{"formula": "SnPtSe4", "case": "free-standing 2D crystal", "xc": "rSCAN", "electron affinity [eV]": 4.81}
{"formula": "BaAuGe", "sg": "P213", "xc": "DFT (PBEsol)", "electronic DOS in a window of about ±0.4 eV centered on the Fermi energy [states/eV per atom]": 0.483}
{"formula": "Y2SnN", "sg": "P63/mmc", "xc": "DFT (PBEsol)", "ΔH_f [eV/atom]": -1.30}
{"formula": "Y6In5Ga", "sg": "C2/m", "xc": "r²SCAN+SOC", "electronic DOS in a window of about ±0.4 eV centered on the Fermi energy [states/eV per atom]": 0.526}
{"formula": "tetragonal perovskite SrHfO3", "case": "Y_Hf, on 1 of 6 sublattice sites", "xc": "r²SCAN+D3(BJ)-ATM", "remark": "doubtful: the cell's symmetry or starting geometry may have kept it from a lower structure", "energy of substitution [eV]": 3.60}
{"formula": "Nb4WSi3", "sg": "I4/mcm", "xc": "DFT (r2SCAN)", "mean atomic volume [Å3/atom]": 15.6}
{"formula": "CaFeO3", "sg": "Pnma", "case": "neutral V_O (4-fold site), supercell of 40 atoms", "xc": "DFT (r2SCAN)", "total magnetic moment per cell [μB]": 31.87, "largest local spin magnetic moment μ_spin [μB]": 3.561}
{"formula": "PtTe5", "sg": "Cmmm", "case": "(100) surface, 8.2 Å film", "xc": "DFT (PBEsol)", "surface formation energy [J m⁻²]": 0.65}
{"formula": "AlZrTaO6", "sg": "P42nm", "xc": "hybrid DFT (HSE06)", "calculated minimum direct energy gap [eV]": 4.470}
{"formula": "Al2B5N7", "sg": "Cm", "case": "neutral V_B (site 1 of 3), 42-atom supercell, referenced to the pure elements", "xc": "rVV10", "energy of formation [eV]": 7.08}
{"formula": "VTe4", "sg": "P4/mcc", "case": "(100) surface, 19.1 Å film", "xc": "DFT (PBEsol)", "mean nearest-neighbour (NN) spacing [Å]": 2.778, "slab thickness between the outermost nuclei [Å]": 16.87}
{"formula": "TiWCr2N2", "sg": "P4mm", "xc": "DFT (PBEsol)", "mean atomic volume [Å3/atom]": 10.2}
{"formula": "MgZnTe2", "sg": "Pnma", "case": "(001) surface, 11.5 Å film", "xc": "r²SCAN+D4+SOC", "remark": "doubtful: it includes the strain energy of another functional's geometry", "surface formation energy [J m⁻²]": 0.38}
{"formula": "CsCl-type CaPd", "sg": "Pm-3m", "case": "neutral V_Ca, supercell of 32 atoms", "xc": "DFT (r2SCAN)", "mean radial displacement of the defect's first coordination shell (positive outward) [Å]": 0.123, "maximum atomic displacement in the host lattice [Å]": 0.214}
{"formula": "infinite-layer SrCuO2", "sg": "P4/mmm", "xc": "rVV10+U", "electronic DOS in a window of about ±0.4 eV centered on the Fermi energy [states/eV per atom]": 0.201}
{"formula": "Mg7Sc7P2Se12", "sg": "P1", "case": "dopants far apart", "xc": "DFT (r2SCAN)", "electronic DOS in a window of about ±0.4 eV centered on the Fermi energy [states/eV per atom]": 0.485}